Simulation summary

We ran HSE06 ΔSCF on r2SCAN geometries on a Ga atom (with a share of the trapped electrons; neighbours O at 1.86, 1.88 and 1.89 Å; nearest metal Zn at 2.59 Å; 1.56 Å from the defect) at an O vacancy with one H 2.4 Å away (charge -1; as H on metal; the missing O was bonded to 1 Ga and 2 Zn; the metals nearest to the vacant site are Zn at 1.5 Å, Ga at 1.6 Å, Zn at 1.6 Å, Zn at 3.5 Å and Ga at 3.6 Å) in amorphous InGaZnO4 with a low mass density of 5.24 g cm⁻³ (remark: not checked against measurements; a learned potential made the glass; metals trap two of the electrons, and in HSE06 such forms are almost never as stable as charge +1; without the cell's charged background, about 0.2 eV higher per unit of positive charge) and found that its core-level Ga 2p binding-energy shift (relative to its element's mean in the defect-free film) is -0.99 eV.